LaNi2Sn2 (space group I4/mmm) was studied in r²SCAN, where its mass density equals 7.88 g/cm3, its energy relative to competing phases equals 49 meV/atom, its cohesive energy equals 4.48 eV per atom and its density of states at the Fermi energy equals 0.75 per eV per atom.
Sr3Au2 (space group R-3) was studied in r2SCAN, from the Fermi surface, where its average unscreened plasma frequency equals 2.28 eV.
Within r2SCAN+rVV10, GaSiO3 (space group C2/c) is found to have a mass density of 4.38 g/cm3, an energy relative to competing phases of 178 meV/atom and a cohesive energy of 5.65 eV per atom.
Within r²SCAN, Zr2CN (space group R-3m) is found to have a r2SCAN pairing gap variation over the Fermi surface, with spin-orbit correction if any of 31 %, a r2SCAN London penetration depth λL in the clean limit, including any SOC correction of 37 nm, a clean-limit coherence length (r2SCAN, with any SOC correction) of 354 nm, a λep⟨(ħω)²⟩ in r²SCAN, including any correction for spin–orbit coupling of 1074 meV², an α²F-weighted log-average phonon energy from r2SCAN, including any correction for SOC of 38.2 meV and a defect-free depairing current density jdp of 21.1 MA/cm².